Computed values

compound	symmetry	theory	result
BaSb2O4	R-3m, no. 166	rVV10	calculated E_g (direct) 2.321 eV
PdAlO2	R-3m	MACE-MPA-0 (machine-learned potential)	cell volume per atom 10.7 Å³/atom